Q: What does GGA-PBEsol give for monoclinic (P21/c) HfO2 with La on 12.5% of the cation sites and compensating vacancies on 3.12% of the O sites (clamped to the polar phase's (001) plane at +2% biaxial strain, in its own lowest orientation, one quasi-random Hf28La4O62 cell) (remark: not checked against measurements)?
A: The tr(ε^S)/3 (static, relative) is 19.5, the clamped out-of-plane static permittivity, with the long and twofold axes both in the film plane is 21.7, the tr(ε_∞)/3 is 4.88, the lowest eigenvalue of the clamped static dielectric tensor is 17.0, the intermediate principal static dielectric constant at constant strain is 19.7 and the maximum principal value of the clamped static dielectric tensor (constant strain) is 21.7.

Q: What does GGA-PBEsol give for rutile TiO2 with 2 Zn for Ti and 4 Ta for Ti in 12 formula units (lowest arrangement found, stress-free, space group Cmmm, the ideal rutile cell's axes a ≤ b, single domain at 0 K and fixed strain) (remark: the same calculation in r2SCAN+rVV10 missed its lab check; undoped rutile TiO2 comes out much too soft)?
A: The average static dielectric constant is 162, the ε_s along a is 189, the zero-frequency dielectric constant for E ∥ b is 189 and the static dielectric constant along c is 108.

Q: What does LDA give for perovskite BaTiO3 with 1 Na for Ba and 1 Nb for Ti in 8 formula units (one quasi-random cell, stress-free, space group R3m, pseudocubic axes a ≤ b ≤ c, single domain at 0 K and fixed strain) (remark: the same calculation in r2SCAN+rVV10 missed its lab check; the cell is polar, so this may be a frozen ferroelectric's response)?
A: The average static dielectric constant is 79.8, the ε_s along a is 79.8, the zero-frequency dielectric constant for E ∥ b is 79.8 and the static dielectric constant along c is 79.8.

Task: estimate the HSE06 result for tetragonal HfO₂:Y,V (P42/nmc, 6.25% Y and 6.25% V relative to all cations) (zero pressure, one Hf₂₈Y₂V₂O₆₄ SQS) (remark: the same calculation in r2SCAN+rVV10 missed its lab check; the tetragonal cell is distorted, and is tetragonal only on average; linear only in small fields).
Answer: tr(ε^S)/3 (static, relative) 36.2, lowest eigenvalue of the clamped static dielectric tensor 21.5, intermediate principal static dielectric constant at constant strain 39.0 and maximum principal value of the clamped static dielectric tensor (constant strain) 48.3